Q: What does r²SCAN give for Mg4NiPd3 (space group #166)?
A: The position of the reflectivity dip is 440 nm and the reflectivity at the dip wavelength is 49 %.

Task: estimate the r²SCAN result for MgNiGa2 (space group #63).
Answer: position of the reflectivity dip 480 nm and reflectivity at the dip wavelength 51 %

Q: What does r²SCAN give for Ni3Ir (space group #221)?
A: The position of the reflectivity dip is 520 nm and the reflectivity at the dip wavelength is 66 %.

Task: estimate the r²SCAN result for CaAg4Al8Si (space group P4mm).
Answer: position of the reflectivity dip 670 nm and reflectivity at the dip wavelength 40 %

Q: What does r²SCAN give for Ti4RhCu (space group #65)?
A: The position of the reflectivity dip is 690 nm and the reflectivity at the dip wavelength is 60 %.

Task: estimate the r²SCAN result for Sm2NiGa9Ge2 (space group P4/nmm).
Answer: position of the reflectivity dip 420 nm and reflectivity at the dip wavelength 60 %

Task: estimate the r²SCAN result for Ca3Ag2Al9 (space group #71).
Answer: position of the reflectivity dip 530 nm and reflectivity at the dip wavelength 60 %

Task: estimate the r²SCAN result for LaCuSi (space group #187).
Answer: position of the reflectivity dip 520 nm and reflectivity at the dip wavelength 39 %